Computed values

CH2CCH(CH2)O(ads) → CH2CH(O)CCH(ads) + H(ads) on the Rh(100) surface by RPBE//rev-vdW-DF2 => intrinsic activation energy of the surface step, from the adsorbed reactant 0.34 eV
Mn substituting for Sc at the Σ11 (113)[1-10] symmetric tilt grain boundary in L12 Al3Sc, 0.9 solute atoms per nm² by LDA => μ(Mn solute) 2.52 μB
conversion of [As(C3H2O4)(OH)4]⁻ into [AsO2(C3H2O4)(OH)]²⁻ + H2O + H⁺ in aqueous solution, ligand, in any protonation state: malonate by r²SCAN-D4/SMD//B3LYP-D4 with 12 explicit outer waters (remark: the same calculation in ωB97M-V/SMD missed its lab check; the method's mean absolute error on like measurements is 2.6 log units) => acid ionization constant (pK_a) at 25 °C 6.4
intermediate local minimum on the potential energy surface of the gas-phase protolysis MoO(NH2)3Cl + NH3 → MoO(NH2)4 + HCl, singlet, whose only reacting bonds are the old H-N and the new Mo-N, off the path by ωB97X-D3(BJ) => length of the Mo–Cl bond that is cleaved in the reaction 3.81 Å, Mayer bond order of the reaction's scissile Mo–Cl bond 0.07, length of the H–N bond that is cleaved in the reaction 1.05 Å, Mayer bond order of the reaction's scissile H–N bond 0.87, molybdenum–nitrogen distance for the bond that the reaction forms 2.37 Å, bond order (Mayer) of the Mo–N bond formed on going from reactants to products 0.44
rhodium interstitial in amorphous AlN, charge: 0, configurational average over supercells by r²SCAN+rVV10 on r²SCAN geometries (remark: not checked against measurements; a learned potential made the glass) => barrier to diffuse 10 Å from its lowest-energy site 3.28 eV
Mo/o-Hf0.5Zr0.5O2/Mo stack in short circuit ((001)-oriented Pca2_1 film, (110)-oriented metal), 8 cation planes thick, ordered, bcc Mo electrode strained to the film, abrupt single-domain, cubic fluorite reference for P, outermost cation plane at the top interface fully replaced by V, 1/2 O excess per outermost cation there, P oriented away from the top interface by LDA on r²SCAN+rVV10 geometries (remark: not checked against measurements; sensitive to spin) => change in electron barrier height at the top interface relative to the stoichiometric interface 0.62 eV
missing oxygen atom in amorphous In-Si-Zn oxide with In, Si and Zn in the atomic ratio 3:1:2, averaged across sites, EF at the CBM, relative to half the O2 energy by r²SCAN (remark: a learned potential made the glass; not checked against measurements) => formation energy of the defect in the +2 charge state 2.82 eV
amorphous SiCN:H dielectric whose H atomic fraction is 21% (represented by Si46N32C26H28), reaction Si-H + H2 → Si-H + H2 of one molecule with one Si-H bond, H bound to 1 Si is displaced from Si with 1 H and 3 N ligands, at a single representative 1.46 Å bond by r²SCAN+rVV10 (remark: the glass is a bond-switching model; this glass's gap and easiest reactions may be those of defects; an exchange, so it measures only a rearrangement of the glass) => ZPE correction to the reaction energy (relative to the free gas and the empty glass, by-product removed to the gas phase) 0.00 eV
Zn-doped 3C-SiC (F-43m) with 3.12% of the C sites substituted (1.5×10²¹ cm⁻³), periodic neutral impurities, r2SCAN lattice of the undoped host, spin-orbit coupling neglected by LAK on r²SCAN geometries (remark: not checked against measurements) => unfolded valence-band dispersion velocity relative to the undoped valence band, at the energy where one hole per dopant would be accommodated 0.91, retained spectral weight of the unfolded valence band at the energy corresponding to one hole per dopant 72 %, atom-projected Zn fraction of the valence band at EF for a hole density equal to the dopant density 0.9 %, undoped-host share of the valence band on the replaced atom at the Fermi level for one hole per dopant 2.3 %
surface-fluorinated bixbyite In2O3(111) (F coverage: 3.4 atoms/nm²), ligand transfer F* + Zn(CH3)2 → CH3* + ZnF(CH3), which hands CH3 to a top In atom (originally bonded to 3 O and 3 F), 1.78 nm² supercell by RPBE//r²SCAN+rVV10 (remark: r2SCAN+rVV10 missed its lab check on barriers; a higher saddle may lie on the way; the barrier may be largely the molecule's release from another site; the reagent may bind far more strongly at the surface's O) => activation energy Ea, referenced to the adsorbed state 0.94 eV, effective barrier including desorption, defined as the largest rise from any state to a later state 1.34 eV
amorphous InGaZnO4 quenched at 270 K/ps, O atom (bonded to 1 In and 2 Ga; 3.37 Å from the defect) at interstitial H (charge +1; as a hydroxyl; nearest metals Zn at 2.3 Å, Zn at 2.6 Å, In at 2.7 Å, Ga at 2.7 Å and Zn at 2.7 Å) by r²SCAN (remark: such values missed their lab check; a learned potential made the glass) => ¹⁷O C_Q 3.94 MHz, asymmetry parameter of the nuclear quadrupole interaction 0.69
RhAl in Pm-3m, randomly placed Si atoms on Al sites, 6.1 per 100 lattice sites, or 12% of the Al sites by PBEsol => closest Si···Si contact 3.00 Å, minimum interatomic distance r_min for Si-Al pairs 2.94 Å, minimum interatomic distance r_min for Si-Rh pairs 2.48 Å, closest Al···Al contact 2.92 Å, minimum interatomic distance r_min for Al-Rh pairs 2.52 Å, closest Rh···Rh contact 2.77 Å
silanol-terminated SiO2 (α-cristobalite, (101) face) with 4.9 single ≡Si–OH sites per nm², C atom (in C3H9O4Si; bonded to 3 H and Si) of the adsorbed product of the step O-SiHMe(OEt)* + O3 → O-SiMe(OEt)(OOOH)* (earlier: SiHMe(OEt)2 binds at O-H and loses OEt as EtOH), θ = 0.61 nm⁻² by r²SCAN ΔSCF on r²SCAN+rVV10 geometries (remark: its lab check passed, but had no case like this; the product may have lower forms) => binding energy Eb of the carbon 1s level with respect to the vacuum level of the surface without adsorbates (calibrated to one measured line) 290.41 eV
rutile GeO2 in P42/mnm, vacancy of O next to a vacancy of O, charge +1, spin 1/2, about C2h symmetry, nucleus: O with 3 Ge at 1.85 to 1.95 Å, 3.42 Å from the atom with the most spin, mean of 4 alike by PBEsol on HSE06 geometries => ¹⁷O isotropic hyperfine coupling constant -3.31 MHz, A_dip(¹⁷O) (A∥ = A_iso + 2A_dip) -0.47 MHz, ¹⁷O nuclear quadrupole coupling e²Qq/h 7.22 MHz, Voronoi atomic spin population ρ 0.003 electrons
amorphous In-Ga-O with In:Ga = 1:2, O atom (bonded to 2 In and 2 Ga; 2.80 Å from the defect) at an O vacancy holding one H (charge +1; as H on metal; the missing O was bonded to 2 Ga; nearest metals Ga at 1.8 Å, Ga at 2.0 Å, Ga at 2.7 Å, In at 3.3 Å and In at 3.6 Å) by LAK on r²SCAN geometries (remark: such values missed their lab check; a learned potential made the glass) => ¹⁷O C_Q -3.16 MHz
beta-Si3N4 in No. 176, pair made of C substituting for N and a N vacancy defect, 3-fold Si-coordinated N site (mean distance 1.74 Å) and 3-fold Si-coordinated N site (mean distance 1.74 Å), total magnetic moment 0 μB for q = -2 and 1 μB for q = -3 by HISS (remark: the pair isn't bound at some charges; such values missed their lab check) => spectral width of the emission at T = 0 K (h⁺ capture, initial q = -3) 0.63 eV
CO adsorbed on bare Ag(111), coverage 0.87 per nm², intact by r²SCAN+rVV10 (remark: this method missed its lab check) => Ead (negative values indicate attraction to the surface) -0.37 eV
free-standing (111) slab of polar orthorhombic (Pca21) ZrO2 with 6 cation layers, polar axis c, with 1 × (OH⁻ added on the positive face and H⁺ added on the negative face), doped with 1 La for Zr and 1 interstitial H per 46 Å² cell, dopants in the middle layers by one-shot HSE06 on r²SCAN+rVV10 orbitals and geometries (remark: not checked against measurements) => solution energy E_sol referenced to h-La2O3, H2O and m-ZrO2 0.439 eV per La
amorphous In-Ga-O with In:Ga = 2:1, random atom, no defects introduced by r²SCAN ΔSCF (remark: not checked against measurements; a learned potential made the glass) => mean In 3d core-level binding-energy shift over 16 sites (relative to the In mean in the defect-free film) -0.07 eV, In 3d BE shift vs. the defect-free film's In mean (lowest of 16 sites) -0.43 eV, maximum ΔEB(In 3d) over 16 sites, referenced to the mean for In in the defect-free film 0.59 eV, 1-standard-deviation spread of the In 3d XPS chemical shift over 16 sites 0.28 eV, avg. ΔBE(In 3d) (7 sites bonded to 5 O, vs. mean In BE of the defect-free film) 0.12 eV, avg. ΔBE(In 3d) (9 sites bonded to 6 O, vs. mean In BE of the defect-free film) -0.22 eV
initially bare HfN(100), after adsorbing 29.4 F per nm², 0.81 nm² cell by r²SCAN+rVV10 (remark: a rebuilt layer, which a real surface needn't reach; the slab may be too thin) => average Bader charge, before surface modification, on surface Hf atoms that receive 3 added F 1.99 e, ⟨q_Bader⟩ after modification, surface Hf coordinated by 3 added F 2.61 e, mean Hf–N back-bond length before modification, for back bonds that stay intact, surface Hf bonded to 3 of the added F 2.254 Å, avg. Hf-N back bond length, modified surface, intact bonds, surface Hf with 3 added F 2.242 Å
protonolysis reaction Ga(C2H5)F2(g) + HF(g) → GaF3(g) + C2H6(g) by PW6B95-D3(BJ)//ωB97X-D3(BJ) (remark: the same calculation in ωB97M-V missed its lab check on activation energies) => activation enthalpy ΔH‡ at 298 K for the singlet pathway from isolated reactants 49.5 kJ mol⁻¹
beryllium interstitial in amorphous Ti42Si8N50, initially placed in the largest voids and relaxed, averaged over sites by r²SCAN (remark: not checked against measurements; a learned potential made the glass) => solution energy with respect to elemental bulk Be -0.54 eV
(10-10) surface of GaN with one NH2 group bonded to each outermost gallium and one hydrogen atom to each outermost nitrogen, band of the N-H stretch of hydrogen-bonded NH bonded to Ga and Hf (one mode per cell) at the reacting site after the step N-H* + HfCl4 → N-HfCl3* + HCl, 1.0 nm² surface cell by r²SCAN+rVV10 (remark: not checked against measurements; the product may have lower forms) => per-cell infrared absorption intensity for light polarized normal to the surface 11 km/mol
layered hexagonal phase of GaN containing lithium at 4.17% and hafnium at 8.33% of the cation sites, constrained to stay flat, fully relaxed Ga42Hf4Li2N48 supercell, one special quasi-random structure by r²SCAN+rVV10 => mean net Bader charge of Ga 1.70 e, mean net Bader charge of Hf 2.37 e, mean net Bader charge of Li 0.88 e, mean net Bader charge of N -1.72 e
monoclinic ZrO2 in P21/c, La on Zr's site, net spin 1 μB at charge 0 and 0 μB at charge -1 by HISS (remark: the same atoms are lower as another defect) => offset ΔQ of the potential energy curve minima for charge states 0 and -1 2.95 amu^½ Å, largest atomic displacement between the 0 and -1 charge states 0.29 Å
clean AlN(000-1)-(2×2) with Al adatoms, reaction Al(CH3)3(g) → Al(CH3)2* + CH3* (dissociative adsorption; Al(CH3)2 goes to the N rest atom and CH3 to the Al adatom) at an adatom and the nearest rest atom (bare Al and bare N), 1.00 nm² supercell by r²SCAN+rVV10 (remark: this method missed its lab check on barriers; other bonds change too) => reverse reaction barrier 2.02 eV
amorphous In-Ga-Zn oxide (In:Ga:Zn = 1:2:1), H atom (neighbours Ga at 1.56 Å (which has 3 O); nearest O at 2.73 and 2.87 Å) at an O vacancy holding one H (charge 0; as H on metal; the missing O was bonded to 1 In and 2 Ga; nearest metals Ga at 1.8 Å, Ga at 2.3 Å, Ga at 3.1 Å, In at 3.4 Å and Ga at 3.5 Å) by LAK on r²SCAN geometries (remark: not checked against measurements; a learned potential made the glass; this form is never the stable one in HSE06) => one-third of the trace of the ¹H hyperfine tensor 14.7 MHz, ¹H hyperfine coupling tensor principal component (smallest in magnitude) 12.3 MHz, middle eigenvalue of the ¹H hyperfine matrix (ordered by magnitude) 12.6 MHz, ¹H hyperfine coupling tensor principal component (largest in magnitude) 19.3 MHz
the aqueous cleavage of the Ti-O bond of Ti(OSiH3)2(OH)-OSiH3 (a cluster model of a silicate of Ti) by HCl, 3 further explicit waters, etchant at 1 mol/L, its parts already together, a path on which the metal first binds the new group by ωB97M-V/SMD//B3LYP-D4 (remark: this method missed its lab check; the metal has fewer neighbors than in many solids, so may react far more easily than its film; the metal may hold too few waters; ωB97M-V's barriers on metals are below measured ones; forms with a further bridge, which can be much lower, were left out) => gas-phase ΔEel part of the activation Gibbs energy at 25 °C 9.5 kJ mol⁻¹, solvation part of ΔG_act (continuum model, T = 25 °C) 44.9 kJ mol⁻¹, ZPE correction to the activation free energy at 25 °C -3.1 kJ mol⁻¹, thermal enthalpy part of the Gibbs energy barrier at 25 °C -3.2 kJ mol⁻¹, −TΔS‡ at 25 °C 8.2 kJ mol⁻¹
H3O⁺-mediated In–P bond hydrolysis in In(OH)2(H2O)–PH2 (InP cluster model) in aqueous solution, 1 M etchant, no further explicit water, hydrolysis by ωB97M-V/SMD//B3LYP-D4 (remark: this method missed its lab check; the metal has fewer neighbors than in many solids, so may react far more easily than its film; the metal may hold too few waters; with so few waters the barrier may be far off; ωB97M-V's barriers on metals are below measured ones) => Δ‡G at 25 °C (greatest increase from the reactants or any preceding local minimum) 117.0 kJ mol⁻¹, log10(k_Eyring/s⁻¹) per bond at 25 °C with 1 mol/L etchant -7.7
otherwise Cl-covered Ge(001)-2×1, reaction Ge2H6(g) → Ge2H5* + H* (dissociative adsorption) at the two atoms of one dimer (bare Ge and bare Ge), 2.56 nm² cell by rev-vdW-DF2//r²SCAN+rVV10 (remark: not checked against measurements) => adsorption energy before reaction (negative if bound) -0.79 eV, reaction energy from separated reactants to product -1.54 eV
P solute at the Σ5 (310)[001] STGB in bcc W, with 1.26 solute atoms per square nanometre by PBEsol (remark: the same calculation in r2SCAN missed its lab check) => min. E_seg, E(most stable segregation site) − E(most stable site in bulk W) -2.54 eV
NbOI2-structured monolayer NbOCl2, -2% uniaxial strain along the metal-oxygen chain axis, other axis clamped, relaxed from a polar start by PBEsol with spin-orbit coupling (remark: not checked against measurements; it has no polar well) => vacuum-aligned VBM at S (upper-side vacuum) -5.978 eV, vacuum-aligned CBM at the Gamma point (top-side vacuum reference) -5.294 eV